amorphous ternary oxide containing indium and zinc in a mole ratio of 1 to 2, In atom (with a share of the trapped electrons; neighbours O at 2.07, 2.08 and 2.32 Å; nearest metal In at 2.79 Å; 3.04 Å from the defect) at interstitial H (charge -1; as a hydroxyl; nearest metals Zn at 2.3 Å, Zn at 2.4 Å, In at 2.8 Å, Zn at 3.0 Å and In at 3.0 Å)
functional: LAK ΔSCF on r2SCAN geometries
remark: not checked against measurements; a learned potential made the glass; it may ionize in a larger cell; metals trap two of the electrons, and in HSE06 such forms are almost never as stable as charge +1; without the cell's charged background, about 0.2 eV higher per unit of positive charge
In 3d XPS binding energy shift vs. the mean over In atoms in the defect-free film: -0.25 eV

H transfer from adsorbed CH₃N(CH₃)CHC(CH₂)O to the Ni/Si-terminated NiSi(010) surface (unit cell with b < a < c) to give CH₃N(CH₂)CHC(CH₂)O* and H*
functional: rev-vdW-DF2
remark: not checked against measurements
energy of reaction with all species adsorbed separately: -0.36 eV

gaseous TiOBr, name: bromooxotitanium
functional: G0W0@ωB97X-D3(BJ)//ωB97X-D3(BJ)
remark: not checked against measurements
binding energy of the occupied level numbered 1 from the HOMO, degenerate sets counted once: 8.6 eV
binding energy of the occupied level numbered 2 from the HOMO, degenerate sets counted once: 10.4 eV
binding energy of the occupied level numbered 3 from the HOMO, degenerate sets counted once: 10.4 eV
binding energy of the occupied level numbered 4 from the HOMO, degenerate sets counted once: 10.5 eV
binding energy of the occupied level numbered 5 from the HOMO, degenerate sets counted once: 11.0 eV
binding energy of the occupied level numbered 6 from the HOMO, degenerate sets counted once: 11.1 eV

rutile GeO2 (space group P42/mnm), C on O's site, charge -1, 1 unpaired electron, no free-carrier scattering, 1e20 defects/cm³
functional: PBEsol (partly with r2SCAN force constants) + T-matrix and Boltzmann transport
remark: the same calculation in r2SCAN missed its lab check on dopants that give free carriers; the defect's scattering is probably a little low; leaves out scattering by the defect's spin or reorientation
mean defect-induced phonon scattering rate at 1.5 THz: 0.13 ns⁻¹
mean defect-induced phonon scattering rate at 2 THz: 0.36 ns⁻¹
mean defect-induced phonon scattering rate at 3 THz: 2.2 ns⁻¹
mean defect-induced phonon scattering rate at 4 THz: 17 ns⁻¹
mean defect-induced phonon scattering rate at 6 THz: 44 ns⁻¹
mean defect-induced phonon scattering rate at 8 THz: 37 ns⁻¹

gaseous Cu(nacnac)(PF3), name: (N,N'-dimethyl-2,4-pentanediiminato)(trifluorophosphine)copper
functional: ωB97M-V//ωB97X-D3(BJ)
remark: not checked against measurements
IE_v: 6.84 eV
adiabatic ionization energy: 6.66 eV
EA_ad: 0.04 eV
anion vertical electron detachment energy (VEDE): 2.70 eV

α-Al2O3 (space group R-3c), La on Al's site next to Si on Al's site, charge 0, spin 1/2, about C1 symmetry, nucleus: O with 1 Si at 1.71 Å, 2 Al at 1.83 to 1.93 Å and 1 La at 2.55 Å, 1.71 Å from the atom with the most spin
functional: HSE06 hybrid DFT
remark: this charge is never the stable one
¹⁷O A_iso: -121 MHz
¹⁷O dipolar hyperfine coupling T (A∥ = a_iso + 2T): -12.4 MHz
spin density integrated over the atom's Voronoi cell: 0.083 electrons
site-projected net spin of s character (PAW sphere): 0.013 electrons
p-projected spin magnetization within the atom's PAW sphere: 0.054 electrons

initially bare Ag(111), after adsorbing 4.6 S per nm², 0.86 nm² cell
functional: r2SCAN+rVV10
remark: a rebuilt layer, which a real surface needn't reach; from a provisional projection
bond-averaged S-Ag ICOHP for added S atoms with Ag coordination number 4: -1.65 eV
⟨ICOBI⟩(S–Ag), added S, CN_Ag = 4: 0.30

Ga in place of one Ni atom 4.3 Å below the Al-terminated NiAl(100) surface
functional: rev-vdW-DF2
remark: run without spin, though it may be magnetic
signed vertical distance of Ga above the clean slab's top atoms: -4.17 angstrom
shift of Ga from its lattice site: 0.13 angstrom
shortest d(Ga–Al): 2.62 angstrom
shortest d(Ga–Ni): 2.63 angstrom
AIM atomic charge q_Ga: -1.00 e
largest shift in a host atom's position: 0.26 angstrom